Simulation summary

Formula & System & Theory & Interatomic distance of the newly created S-Ga bond in the reaction product [angstrom] & Interatomic distance of the newly created H-As bond in the reaction product [angstrom] \\
\hline
adsorbate-free GaAs(110) & reaction H2S(g) → SH* + H* (dissociative adsorption; SH goes to the Ga atom and H to the As atom) at two bonded surface atoms (bare Ga and bare As), 1.35 nm² surface cell & r2SCAN+rVV10 & 2.23 & 1.51 \\